crystal	space group	system	functional	remark	D(E) averaged from about 0.2 eV below to about 0.2 eV above E_F [states/eV per atom]
MgPd2Cu	Fm-3m	(110) surface, 6.4 Å film	r2SCAN+SOC	-	0.305
Ni2Zn2Ge	-	slab model of the (10-10) surface, slab thickness of about 14 Å, indexed in the ordered cell, Ni atoms nearest the surface replaced with Pd	DFT (PBEsol)	-	0.432
SnMoSe3Te	#6	isolated sheet, 2L	r2SCAN meta-GGA	-	0.410
Ni5CuAl4	#123	(110) facet, 8.1 Å slab	optPBE-vdW	doubtful	0.528